DFT results

BaIr (R-3m, No. 166)
functional: r2SCAN meta-GGA
volume per atom: 37.8 Å3/atom